r²SCAN run on Cd8Mg2SeSTe8 (space group P1) finished: volume = 33 Å³ per atom
r2SCAN+SOC run on lanthanum palladium aluminum silicide (La2Pd4Al3Si) (space group P-4m2) (remark: doubtful) finished: density of states within about 0.2 eV of the Fermi level = 0.577 states/eV per atom